Calculated properties

Boltzmann transport at a constant relaxation time (r2SCAN's bands fitted to HSE06's, with spin-orbit coupling) run on WScB4 (Pbam), temperature: 600, bands: hse06, doping: 20 finished: Seebeck coefficient at 600 K and an electron concentration of 10²⁰ cm⁻³ in the constant relaxation time approximation = -265 μV/K, n-type conductivity mass at 600 K and a doping level of 10²⁰ cm⁻³ = 0.51 m_0, Fermi surface complexity factor at 600 K for an electron concentration of 10²⁰ cm⁻³ = 6.9, power factor S²σ at optimal electron doping at 600 K for a relaxation time of 10 fs = 52.4 μW/(cm K²), n-type PF_max (best axis, 600 K, τ = 10 fs) = 70.2 μW/(cm K²), n-type power factor anisotropy at 600 K (best-axis peak over worst-axis value at the same doping) = 2.4
Boltzmann transport at a constant relaxation time (r2SCAN's bands fitted to HSE06's, with spin-orbit coupling) run on InTl3Te4 (I-42m), temperature: 600, bands: hse06, doping: 20 finished: Seebeck coefficient at 600 K and an electron concentration of 10²⁰ cm⁻³ in the constant relaxation time approximation = -123 μV/K, n-type conductivity mass at 600 K and a doping level of 10²⁰ cm⁻³ = 0.22 m_0, Fermi surface complexity factor at 600 K for an electron concentration of 10²⁰ cm⁻³ = 3.4, power factor S²σ at optimal electron doping at 600 K for a relaxation time of 10 fs = 19.6 μW/(cm K²), n-type PF_max (best axis, 600 K, τ = 10 fs) = 26.7 μW/(cm K²), n-type power factor anisotropy at 600 K (best-axis peak over worst-axis value at the same doping) = 1.6